First-principles data

Mg2Cd2SeTe3 in Cm by r²SCAN → unit-cell edge length a 16.70 angstrom, lattice parameter b 4.522 angstrom, lattice constant c 7.814 angstrom, β (conventional cell) 117.8 °
Ge1 Si1(001) slab in C2/m, H-terminated 20.1 Å slab by HSE06@PBE → ionization potential 4.9 eV
magnesium metasilicate(100) slab in C2/m, t_film = 18.9 Å by PBE → computed band gap 4.4 eV [measured: bulk MgSiO3 (enstatite, Pbca): band gap = 8.8 eV (300 K, normal-incidence specular reflectance)]
Ba1 Na2 O4 Sn1 in P-1 by PBEsol → volume per atom 15 Å3/atom
CuPt-ordered InGaSb2, neutral Ga vacancy, 28-atom host supercell, chemical potentials taken from the elemental phases by revPBE+D3(BJ) (remark: doubtful: it includes the strain energy of another functional's geometry) → formation enthalpy 2.5 eV
Hf3 S4 Se2 in C2/m by PET-OMAD-S+D3(BJ) (machine-learned potential) → bulk modulus B 45 GPa
N2 Sr1 Zr1 in R-3m, neutral Zr vacancy, periodic cell with 28 atoms by LDA (remark: doubtful: the moment doesn't fit the electron count, so bands are partly filled on this k-mesh) → cell spin magnetic moment 3.318 μB, largest local spin magnetic moment μ_spin 0.296 μB
SnGeSTe in R3m by PET-OMAD-S (machine-learned potential) → volume per atom 25 Å3/atom
hafnia(100) slab in Pca2_1, t_film = 5.2 Å by PBE → computed band gap 4.2 eV [measured: bulk HfO2 (monoclinic, P21/c): band gap = 5.7 eV]
Ge1 O4 Si1(110) slab in C222_1, t_film = 15.2 Å by HSE06@PBE → ionization potential 9.6 eV
S4 Sn1 Ti1, atomically thin sheet by HSE06 → ionization potential 7.0 eV
Cd2 Ge1 O6 Si1 in R3 by SevenNet-0 (machine-learned potential) → Hill shear modulus 46.78 GPa, E_VRH 127.2 GPa, stiffness matrix element C11 286.1 GPa, stiffness matrix element C12 136.8 GPa, stiffness matrix element C13 85.28 GPa, stiffness matrix element C33 210.1 GPa
CrFeAs in P4/nmm by AM05 (remark: doubtful) → E_f -0.2 eV per atom
Ge1 O4 Ti1(100) slab in Cmmm, t_film = 9.6 Å by RPBE → E_vac − E_CBM 6.2 eV
C1 Ge2 O2 in I-4m2, atomically thin sheet, 2-layer stack by LDA (remark: doubtful) → hole eff. mass (directional harmonic avg.) 0.561 m_e
Ge2 Si5 Sn1 in Pm by r²SCAN → computed band gap 0.5 eV